DFT results

The (001) surface of CoPdSi2 (P21) (9.2 Å film) was studied in DFT (PBEsol), where its work function equals 4.82 eV.
I substituting for Te (next to 2 Ga) in AlGaS2Te (Imm2) (1 in 6) was studied in DFT (PBEsol), where its net spin moment of the cell equals 0.926 μB and its largest spin moment on one atom equals 0.106 μB.
Within PET-MAD-S 1.6+D3(BJ) (machine-learned potential), a 2D form of monoclinic ordered Mg₀.₅Zn₀.₅Br₂ (P2/m) (2 layers) is found to have a cleavage energy of 0.24 J/m².
A neutral Ga vacancy (site 2 of 3) in Ga3AlO6 (R3) (40-atom cell) was studied in DFT (PBEsol), where its net spin moment of the cell equals 2.999 μB and its largest spin moment on one atom equals 0.379 μB.